formula	space group	case	functional	remark	transverse acoustic velocity vT in polycrystalline form [km/s]	θD from the mean sound velocity [K]
intermetallic V5MnCo4	P4/mmm	-	GGA-PBEsol	-	3.223	476.1
Ti4CoCu8Al3	P4/mmm	-	GGA-PBEsol	-	2.930	414.6
AsLu2Te	P3m1	-	PET-OMAD-S (machine-learned potential)	-	1.560	178.3
HgLi2Se4Si	Ama2	-	GGA-PBEsol	-	1.670	193.6
intermetallic Fe2AgAl3	P4/mmm	-	GGA-PBEsol	-	3.384	478.7
Mn5SeTe4	I-4m2	-	GGA-PBEsol	not the ground state	1.427	156.0
Cu3O8P2	P-1	-	GGA-PBEsol	not the ground state	3.030	449.7
fergusonite lutetium orthoniobate	C2/c	in the unit cell of DyNbO4	r²SCAN	-	2.810	404.4